Calculated properties

HSE06 gives a V_B center in rhombohedral boron monosulfide (remark: further charges may be stable) a transition level above valence band (0/-1) of 0.21 eV, a transition level below conduction band (0/-1) of 2.75 eV, a transition level above valence band (-1/-2) of 2.76 eV and a transition level below conduction band (-1/-2) of 0.19 eV.

r2SCAN+rVV10 with HSE06 band edges gives a V_Ac center in Cs2Ac2ZrSe6 in C2/m (remark: further charges may be stable) a transition level above valence band (+3/+1) of 0.55 eV, a transition level below conduction band (+3/+1) of 2.14 eV, a transition level above valence band (+1/-1) of 1.03 eV, a transition level below conduction band (+1/-1) of 1.66 eV, a transition level above valence band (-1/-3) of 1.42 eV and a transition level below conduction band (-1/-3) of 1.26 eV.

HSE06 gives a Se_i center in ordered Hg0.25Cd0.75Se in P-43m a transition level above valence band (+2/+1) of 0.32 eV, a transition level below conduction band (+2/+1) of 0.75 eV, a transition level above valence band (+1/0) of 0.36 eV and a transition level below conduction band (+1/0) of 0.71 eV.

DD-RSH-CAM predicts that a Nb_Ti center in tetragonal barium metatitanate in P4mm (remark: further charges may be stable; By its imaginary polar vibration the perfect crystal would distort at 0 K, and these numbers are for the undistorted form) has a transition level above valence band (+1/0) of 3.87 eV and a transition level below conduction band (+1/0) of 0.47 eV.

r2SCAN predicts that Sn on In's site next to Zn on Ga's site in InGaZnO4 in P2/m (an ordered alloy) has a transition level above valence band (+1/0) of -0.05 eV.

HSE06 gives a S_i center in strontium thiocyanate (Sr(SCN)2) in C2/c a transition level above valence band (+2/+1) of 0.49 eV, a transition level below conduction band (+2/+1) of 4.52 eV, a transition level above valence band (+1/0) of 0.55 eV, a transition level below conduction band (+1/0) of 4.46 eV, a transition level above valence band (0/-1) of 3.41 eV and a transition level below conduction band (0/-1) of 1.60 eV.

r2SCAN+rVV10 with HSE06 band edges predicts that an As_Te center in AgAl3As2Te2 in P-4m2 has a transition level above valence band (0/-1) of 0.86 eV and a transition level below conduction band (0/-1) of 0.67 eV.

HSE06 predicts that a Bi_In center in Bi3InMo2O12 in C2/c (remark: further charges may be stable) has a transition level above valence band (+2/0) of 1.30 eV and a transition level below conduction band (+2/0) of 2.66 eV.

HSE06 predicts that the S_O–W_Hf pair in monoclinic hafnium(IV) oxide (remark: S_O–W_Hf(+6) may not be converged; the host may rearrange around S_O–W_Hf(+6); a level of S_O–W_Hf may be missing) has a transition level above valence band (+6/+4) of 1.13 eV and a transition level below conduction band (+6/+4) of 4.55 eV.

HSE06 gives the Al_Zr–N_O pair in monoclinic zirconium(IV) oxide (remark: Al_Zr–N_O(+6) has rearranged away from the named sites; Al_Zr–N_O(+6) may not be converged; Al_Zr–N_O(+4) has rearranged away from the named sites) a transition level above valence band (+6/+4) of 0.84 eV and a transition level below conduction band (+6/+4) of 4.37 eV.

HSE06 gives a Mg_i center in Na6MgS4 in P6_3mc (remark: further charges may be stable) a transition level above valence band (+2/0) of 3.25 eV and a transition level below conduction band (+2/0) of 0.31 eV.

HSE06 gives an Al_Sn center in barium hexafluorostannate (BaSnF6) in R-3 (remark: further charges may be stable) a transition level above valence band (0/-1) of 1.90 eV and a transition level below conduction band (0/-1) of 5.94 eV.

r2SCAN+rVV10 with HSE06 band edges predicts that a V_S center in Pt2SnS6 in C2/m (4i Wyckoff site with reduced coordinates (0.33, 0, 0.9)) (remark: further charges may be stable) has a transition level above valence band (+2/+1) of 0.13 eV, a transition level below conduction band (+2/+1) of 1.79 eV, a transition level above valence band (+1/0) of 1.18 eV, a transition level below conduction band (+1/0) of 0.75 eV, a transition level above valence band (0/-1) of 1.66 eV and a transition level below conduction band (0/-1) of 0.27 eV.

HSE06 predicts that a N_S center in chalcopyrite silver thioaluminate in I-42d (remark: further charges may be stable) has a transition level above valence band (0/-1) of 0.71 eV and a transition level below conduction band (0/-1) of 2.44 eV.

HSE06 predicts that an O_i center in trirutile zinc tantalate has a transition level above valence band (0/-2) of 2.53 eV and a transition level below conduction band (0/-2) of 1.94 eV.

r2SCAN+rVV10 with HSE06 band edges gives a Fe_Bi center in bismuth tetrathiophosphate (BiPS4) in Ibca (Wyck. 8e, frac. coords [0, 0.25, 0.11]) (remark: further charges may be stable) a transition level above valence band (+3/+2) of 0.64 eV, a transition level below conduction band (+3/+2) of 1.65 eV, a transition level above valence band (+2/0) of 0.97 eV, a transition level below conduction band (+2/0) of 1.32 eV, a transition level above valence band (0/-1) of 1.35 eV and a transition level below conduction band (0/-1) of 0.93 eV.